crystal; symmetry; system; functional; remark; result
aluminum nitride (AlN); P6₃mc; ordered alloy with Sc substituting for 1 of 4 Al atoms, wurtzite-derived Al₃ScN₄ cell in P3m1, no net charge, (0001) planes fully occupied by scandium, shear loading along [1̄21̄0] on (101̄0), relaxed so that only the applied shear stress remains; HSE06 on r2SCAN geometries; "not checked against measurements; earlier instabilities weren't tested"; ideal shear strength (estimated at r2SCAN's peak strain) 13.6 GPa
SiH3(NMe2) adsorbed on bare hexagonal La2O3(0001); -; adsorbed without dissociation, 0.83/nm²; HSE06-D3//r2SCAN+rVV10; not checked against measurements; adsorption energy (negative if bound) -1.59 eV
Ru(Me-amd)2(CO) adsorbed on Ru(0001); -; Me-amd: N,N'-dimethylacetamidinate; rev-vdW-DF2; this method missed its lab check; formation energy (against Ru(s), CH4(g), NH3(g), H2O(g) and H2(g)) 7.37 eV
disilicon dinitride oxide (Si₂N₂O); -; lattice O atom given an initial recoil energy, sinoite phase, lattice parameters c < b < a, knock-on atom bound to 2 Si, supercell of 200 atoms at 0 K, launched with 20.6 eV roughly 3° off the stretching direction of one of its bonds, 29° from head-on toward a bonded neighbour, 99° from the c axis, N atom 2.7 Å ahead and 0.5 Å off the launch line, single run; HSE06 on r2SCAN geometries; not checked against measurements; potential energy over the perfect crystal's (at the trajectory's highest frame) 17.15 eV